Simulation summary

Compound & System & Theory & Remark & ε(+1/0) − E$_{VBM}$, a-ZrO$_2$ [eV] & (+1/0) charge transition level below the CBM of amorphous ZrO$_2$ [eV] & ε(+1/0) − E$_{VBM}$, a-Al$_2$O$_3$ [eV] & (+1/0) charge transition level below the CBM of amorphous Al$_2$O$_3$ [eV] \\
\hline
H_i near the a-ZrO$_2$/a-Al$_2$O$_3$ interface & depth of 1.9 Å in amorphous ZrO$_2$ from interface 2, 1 O neighbor(s) in charge state +1, 2 Zr neighbor(s) in charge state -1 & HSE06 & one site in one model; a metastable level; the glass itself may hold the carrier; the H stays a proton, with its electrons on the stack's own atoms; this method missed its lab check & 4.37 & 0.70 & 3.98 & 1.46 \\